Calculated properties

[DD-r²SCANH] MgBi2Te4 (space group R-3m, rhombohedral): calculated smallest direct gap = 1.249 eV
[LDA] Ta2CrRu (space group Fm-3m, cubic): density of states within about 0.2 eV of the Fermi level = 0.325 states/eV per atom, mean Fermi velocity = 4.809 10⁵ m/s
[r²SCAN] NaCa2SbO (space group P4/mmm): calculated smallest direct gap = 1.023 eV
[r²SCAN] Cu2HgZrSe2Te2 (space group Fmm2, orthorhombic), +2% biaxial strain in the (100) plane, other dimensions held (remark: without LO-TO splitting): highest zone-center phonon = 243 cm-1